Task: estimate the HSE12 result for a (010)-oriented triclinic AlMo$_3$V$_3$ surface (P$\bar{1}$) (11.3 Å thick film).
Answer: electronic density of states near the Fermi level (within about 0.2 eV) 0.449 states/eV per atom

Q: What does rev-vdW-DF2 give for a 2D sheet of monoclinic SnNbSe$_4$ (C2/m) (1L nanosheet)?
A: The electronic density of states near the Fermi level (within about 0.2 eV) is 0.452 states/eV per atom.

Task: estimate the GGA-PBEsol result for the (11-20) surface of TbPtP (P-6m2) (10.2 Å film).
Answer: electronic density of states near the Fermi level (within about 0.2 eV) 2.537 states/eV per atom, spin polarization ratio near the Fermi energy -86.08 % and maximum local spin moment 5.911 μ_B

Q: What does GGA-PBEsol give for a 2D sheet of monoclinic Sn$_2$TaHf$_2$Se$_{10}$ (C2/m) (2 monolayers) (remark: doubtful: the cells may differ in a second way, such as a distortion that only some of them made, so their differences needn't come from the stated change)?
A: The electronic density of states near the Fermi level (within about 0.2 eV) is 0.138 states/eV per atom.

Q: What does rev-vdW-DF2 give for a (10$\bar{1}$0)-oriented trigonal Hf$_4$CN$_3$ surface (P$\bar{3}$m1) (13.6 Å thick film)?
A: The electronic density of states near the Fermi level (within about 0.2 eV) is 0.300 states/eV per atom.

Q: What does r2SCAN meta-GGA give for a (110)-oriented tetragonal Pd$_4$P surface (I4$_1$/a) (5.4 Å thick film)?
A: The electronic density of states near the Fermi level (within about 0.2 eV) is 0.406 states/eV per atom.

Q: What does v2-sregTM give for tetragonal Rh$_4$ZrSc$_5$ (P4/mmm)?
A: The electronic density of states near the Fermi level (within about 0.2 eV) is 0.661 states/eV per atom.

Task: estimate the TASK result for the (110) surface of HfZrMoIr (F-43m) (11.5 Å film).
Answer: electronic density of states near the Fermi level (within about 0.2 eV) 0.818 states/eV per atom